Calculations on a (112̄2) slab of Y₅Ge₃ [No. 193] with DFT-r2SCAN yield a surface formation energy of 1.23 J/m^2.

With DFT-r2SCAN, we obtain for AuNa₃O₂ [No. 136] a shear modulus μ of 17 GPa and an elastic modulus (E) of 46 GPa.

Calculations on Ga₃Fe₃Si₂ [No. 2] with DFT-r2SCAN yield a mass density of 7.01 g/cm3, an E_hull (compound itself excluded from the hull) of 154 meV/atom, a cohesive energy of the solid of 4.02 eV per atom and a density of states at the Fermi level of 0.32 per eV per atom.

Calculations on FePt5 [Cmmm] with DFT-r2SCAN yield a max. atomic moment of 3.56 Bohr magnetons, a saturation magnetic polarisation J_s of 0.68 T, a magnitude of the spin polarization at the Fermi level of 13 % and an E(lowest non-FM order) − E(FM) of 22 meV per magnetic atom.

Calculations on In₂Au [No. 225] with DFT-r2SCAN yield a bulk modulus B of 68 GPa.

Calculations on the (201) surface of As2Cl [C2/m] with r2SCAN+rVV10 yield a surface formation energy of 0.23 J/m^2.

With DFT-r2SCAN, we obtain for a (123̄2) slab of GaSc₃O₆ [No. 148] a surface formation energy of 1.57 J/m^2.

Calculations on VBa₂O₄ [No. 14] with DFT-HSE06 yield a calculated smallest direct band-gap energy E_g,dir of 2.61 eV.

With DFT-r2SCAN, we obtain for NbYGe [No. 129] an average volume per atom of 21.2 Å3/atom.

Calculations on Fe₃Zr [No. 194] with DFT-r2SCAN yield a relative increase in magnetic moments upon 1% volume expansion of 0.93 %.

With diffusion Monte Carlo on cohesion (with LDA's fixed nodes), we obtain for Ba₃Si₆O₉N₄ [No. 143] a diffusion Monte Carlo cohesive energy of 6.24 eV per atom.

Calculations on RhMoTi₃ [No. 107] (reaction: uptake_H2) with the RPA on a reaction (on r2SCAN's orbitals) yield a RPA energy released on H₂ uptake of 1.87 eV per molecule.

With r2SCAN+DMFT at 600 K with a fixed double counting, paramagnetic, we obtain for Ga₆FeSi₂ [No. 189] a DMFT-calculated electronic gap of the paramagnet of 0.0 eV and a DMFT mass renormalization of 1.38.

Calculations on Mo₂LiO₄ [No. 74] with PBEsol+DMFT at 600 K, paramagnetic yield a largest DMFT instantaneous on-site magnetic moment (z component) of 2.21 Bohr magnetons, a largest long-lived local moment along one axis in paramagnetic DMFT of 1.69 Bohr magnetons and a PM-phase electronic gap within DMFT of 0.0 eV.

Calculations on L10 NiFe [No. 123] with DFT-r2SCAN yield a formation energy of -0.10 eV per atom.

Calculations on Al₄C₂SeS [No. 82] with DFT-r2SCAN yield a formation energy of -0.64 eV per atom.